Simulation summary

Crystal; Case; Method; Remark; Result
α-As2Se3; substitutional Re on the As site, 4e site, 3-fold Se coordination, ⟨d⟩ = 2.43 Å; DD-RSH-CAM; "a lower state may be missing; a charge may not be stable"; maximum stable charge state 2 e
the reactant complex of the gas-phase abstraction Ru(PhEt)(chd) + F → Ru(cyclo[C(CH2CH2)CHCHCHCHCH])(chd) + HF; "doublet; PhEt: ethylbenzene, chd: 1,3-cyclohexadiene"; PBE0-D3(BJ)//ωB97X-D3(BJ); not checked against measurements; enthalpy relative to the separated reactants at 298 K -232.8 kJ/mol
dissociative loss of Br from Al(N(CH3)2)3Br* to Al(N(CH3)2)3* + Br* on Al-terminated ZrAl3(110) of D0₂₃ type; -; RPBE//rev-vdW-DF2; this method puts whole depositions too far uphill; ΔE_rxn (species adsorbed separately) -0.75 eV
(101) surface of α-cristobalite SiO2 with a single-silanol density of 4.9 nm⁻²; "N atom (in C4H12NOSi; bonded to H, C and Si; accepting an H bond from O, donating an H bond to O) of the adsorbed product of the step O-SiH2(NHtBu)* + OH → O-SiH(NHtBu)(OH)* + H (earlier: SiH2(NHtBu)2 binds at O-H and loses NHtBu as tBuNH2), 0.61 nm⁻² coverage"; r2SCAN+rVV10; the product may have lower forms; "d(N–H) 1.02 angstrom; d(N–C) 1.49 angstrom; d(N–Si) 1.74 angstrom; H···A distance as acceptor A in O–H···A 1.70 angstrom; H···O distance of the donated hydrogen bond 2.16 angstrom; vertical offset Δz from the highest non-H atom of the pre-adsorption surface 1.3 angstrom"